vacant In site with hydrogen introduced, located close to where amorphous Al2O3 meets the (001) face of bixbyite In2O3, site in bixbyite In2O3, depth 3.7 Å, origin at interface 1; r²SCAN (remark: one site in one model; not checked against measurements); binding energy (positive if bound) relative to interstitial H 7.3 Å into the bixbyite In2O3 (Fermi level at the VBM of bixbyite In2O3): 1.19 eV; binding energy (positive if bound) relative to interstitial H 7.3 Å into the bixbyite In2O3 (Fermi level at mid-gap of bixbyite In2O3): 1.79 eV; binding energy (positive if bound) relative to interstitial H 7.3 Å into the bixbyite In2O3 (Fermi level at the CBM of bixbyite In2O3): 2.41 eV